DFT results

When NbO2I [Pnma] is calculated with r²SCAN+rVV10, the electron effective mass is 0.83 m_0.

We ran r2SCAN on In2S3 [R3m] and found that its electron effective mass is 0.19 m_0.

We ran r²SCAN+U on PtMnI6 [R-3, no. 148] and found that its electron effective mass is 1.47 m_0.

When ZrICl [R3m, no. 160] is calculated with r²SCAN, without spin-orbit coupling, the electron effective mass is 0.70 m_0.

We ran r2SCAN on Sr2MgB2O6 [C2/m, no. 12] and found that its electron effective mass is 0.69 m_0.

We ran r2SCAN on Sr2NaSbO [P4/mmm, no. 123] and found that its electron effective mass is 0.22 m_0.

We ran r2SCAN on KFeSeS [C2] and found that its electron effective mass is 5.04 m_0.

When AgAlS2 [P-4m2] is calculated with r²SCAN+rVV10, the electron effective mass is 0.25 m_0.